DFT results

DFT-PBEsol run on ScWC (Imma), (110) surface finished: electron work function = 3.80 eV
DFT-r2SCAN run on wollastonite (calcium metasilicate) (No. 2) finished: shear modulus G = 51 GPa, tensile modulus = 131 GPa
PBEsol's harmonic phonons run on tetragonal Si5O4Se6 (No. 82) finished: band gap shift due to zero-point motion in a fixed cell = -347 meV, fixed-cell bandgap shift ΔE_g at room temperature = -564 meV
DFT-r2SCAN run on tetragonal NiTi3 (No. 133) finished: theoretical E_gap = 0.00 eV
DFT-r2SCAN run on Al3BN4 (I-42m) finished: theoretical density = 3.34 g/cm^3, energy relative to competing phases = 213 meV/atom, energy of cohesion = 5.87 eV per atom
DFT-r2SCAN run on Hf9Os4B (P63/mmc), interstitial O finished: O–host binding energy for a single guest atom = 5.99 eV, relaxation volume of one O interstitial = -0.3 Å3, change in the cell's net magnetic moment due to a single oxygen interstitial = 0.00 μB
DFT-r2SCAN run on monoclinic IrLiO3 (No. 12) finished: compression modulus = 94 GPa
DFT-PBEsol run on rhombohedral Pt7Ru8ReVSc15 (No. 160) finished: theoretical density = 9.89 g/cm^3, energy relative to competing phases = 82 meV/atom, DOS at E_F = 0.24 per eV per atom